[LAK] GeNi2PdPtSi3 (Pm): mean density of states in a window of roughly ±0.4 eV centred on E_F = 0.292 states/eV per atom
[r²SCAN] indium (I4/mmm): mean density of states in a window of roughly ±0.4 eV centred on E_F = 0.433 states/eV per atom
[r²SCAN] RuNiAl12 (Amm2), neutral Al vacancy (next to 9 Al and 2 Ni), 28-atom cell: mean density of states in a window of roughly ±0.4 eV centred on E_F = 0.316 states/eV per atom
[N12] MnReSi2Sr2 (P-4m2): mean density of states in a window of roughly ±0.4 eV centred on E_F = 0.761 states/eV per atom, spin polarization near the Fermi level = 1.60 %, maximum local spin moment = 2.385 μ_B
[GGA-PBEsol] Ta4C5 (I4/m): mean density of states in a window of roughly ±0.4 eV centred on E_F = 0.370 states/eV per atom
[AM05] Ba2Nb5O9 (P4/mmm): mean density of states in a window of roughly ±0.4 eV centred on E_F = 0.200 states/eV per atom
[LDA] AsCuGeS (R3m): mean density of states in a window of roughly ±0.4 eV centred on E_F = 0.122 states/eV per atom
[r²SCAN+SOC] PdSb2Ti5 (I4/mcm): mean density of states in a window of roughly ±0.4 eV centred on E_F = 1.119 states/eV per atom
[OFR2] nickel carbide (R-3c), Al replacing Ni (Al_Ni), 4.17% Al doping: mean density of states in a window of roughly ±0.4 eV centred on E_F = 0.563 states/eV per atom
[r²SCAN+D3(BJ)-ATM] AlCuV2 (P4/mmm), neutral Al-on-vanadium antisite defect (Al_V), periodic cell with 32 atoms: mean density of states in a window of roughly ±0.4 eV centred on E_F = 0.699 states/eV per atom
[r²SCAN] Cu3Ga4PdY2 (C222): mean density of states in a window of roughly ±0.4 eV centred on E_F = 0.462 states/eV per atom
[WC] C5MoSi2Ti2 (P3m1): mean density of states in a window of roughly ±0.4 eV centred on E_F = 0.324 states/eV per atom
[MGGAC] Al3IrTi (Pm-3m), neutral vacancy on the Ir sublattice (V_Ir), periodic cell with 30 atoms: mean density of states in a window of roughly ±0.4 eV centred on E_F = 0.593 states/eV per atom, spin polarization near the Fermi level = 31.58 %, M_tot per cell = 5.297 μ_B, maximum local spin moment = 0.975 μ_B
[HSE06] PtRh3 (Pm-3m), neutral vacancy on the Pt sublattice (V_Pt), periodic cell with 32 atoms: mean density of states in a window of roughly ±0.4 eV centred on E_F = 1.024 states/eV per atom
[EV93] NbMo2ReS8 (Pmm2), neutral Mo interstitial, 24-atom cell (remark: doubtful: the cells may differ in a second way, such as a distortion that only some of them made, so their differences needn't come from the stated change): mean density of states in a window of roughly ±0.4 eV centred on E_F = 0.348 states/eV per atom
[PBEsol+U] Cs2I6U (Fm-3m) (remark: doubtful): mean density of states in a window of roughly ±0.4 eV centred on E_F = 0.467 states/eV per atom, spin polarization near the Fermi level = 100 %
[GGA-PBEsol] Al5NiRh6 (Cmmm), In replacing Al (In_Al) (site 1 of 3), substitution level 1/15: mean density of states in a window of roughly ±0.4 eV centred on E_F = 0.538 states/eV per atom, spin polarization near the Fermi level = -24.57 %, M_tot per cell = 2.546 μ_B, maximum local spin moment = 0.521 μ_B
[HSE06] GaN2Zr3 (P63/mmc), Al replacing Ga (Al_Ga), substitution level 1/6: mean density of states in a window of roughly ±0.4 eV centred on E_F = 0.348 states/eV per atom
[BEEF-vdW] AlCuGa4 (I4/mcm), neutral vacancy on the Cu sublattice (V_Cu), periodic cell with 24 atoms: mean density of states in a window of roughly ±0.4 eV centred on E_F = 0.334 states/eV per atom
[r²SCAN] PtPd2Te6 (P-3m1), neutral O interstitial, 36-atom cell: mean density of states in a window of roughly ±0.4 eV centred on E_F = 0.413 states/eV per atom
[r²SCAN] La2Ag4ZnAl3 (C222), neutral La interstitial, 30-atom cell: mean density of states in a window of roughly ±0.4 eV centred on E_F = 0.542 states/eV per atom
[GGA-PBEsol] Ti13Ni2 (P-1): mean density of states in a window of roughly ±0.4 eV centred on E_F = 1.315 states/eV per atom
[r²SCAN] NbAlC (P4/nmm): mean density of states in a window of roughly ±0.4 eV centred on E_F = 0.441 states/eV per atom
[GGA-PBEsol] MgAu5Ag2 (C2/m), Zn substituting for Mg, 1 in 4: mean density of states in a window of roughly ±0.4 eV centred on E_F = 0.279 states/eV per atom
[HSE12s] AgGe4La2Pd3 (C222): mean density of states in a window of roughly ±0.4 eV centred on E_F = 0.392 states/eV per atom
[GFN1-xTB (tight binding)] C5Si7 (Pm), neutral vacancy on the C sublattice (V_C) (site 1 of 5), periodic cell with 48 atoms: mean density of states in a window of roughly ±0.4 eV centred on E_F = 0.248 states/eV per atom
[GGA-PBEsol] In3IrLa3Sn2 (P-62m): mean density of states in a window of roughly ±0.4 eV centred on E_F = 0.409 states/eV per atom, Hill shear modulus = 45.43 GPa, Hill Young's modulus E_H = 112.8 GPa, C11 = 119.4 GPa, C12 = 42.60 GPa, C13 = 50.59 GPa
[revTPSS] Nb4Ru8Li3In (Pm-3m): mean density of states in a window of roughly ±0.4 eV centred on E_F = 0.841 states/eV per atom
[r²SCAN+SOC] Hf2N3Ti (P21/m), Zr replacing Hf (Zr_Hf) (site 1 of 2), 25% Zr doping: mean density of states in a window of roughly ±0.4 eV centred on E_F = 0.354 states/eV per atom
[HSEsol] C2P2TiV3 (P3m1), neutral vacancy on the P sublattice (v_P) (next to 3 Ti and 3 V), periodic cell with 32 atoms: mean density of states in a window of roughly ±0.4 eV centred on E_F = 0.355 states/eV per atom
[r²SCAN] Ca2PdPtSn4 (Amm2): mean density of states in a window of roughly ±0.4 eV centred on E_F = 0.317 states/eV per atom
[HSE06] Cu4ZnZr (F-43m), neutral Zr-on-Cu antisite defect (Zr_Cu), periodic cell with 24 atoms: mean density of states in a window of roughly ±0.4 eV centred on E_F = 0.374 states/eV per atom